a (211)-oriented La$_{3}$CTe surface [Pm$\bar{3}$m] was studied in r2SCAN+rVV10, where its work function equals 2.5 eV.
Within r2SCAN+rVV10, a (221)-oriented VTc$_{2}$As surface [Fm$\bar{3}$m] is found to have a work function of 4.4 eV.
Within r²SCAN, a (001)-oriented monoclinic CoSb$_{2}$ surface [P2$_{1}$/c] (no spin) is found to have a work function of 4.8 eV.
a (10$\bar{1}$3)-oriented Ti$_{2}$TaO$_{2}$N surface [P3$_{1}$21] was studied in r²SCAN, where its work function equals 3.7 eV.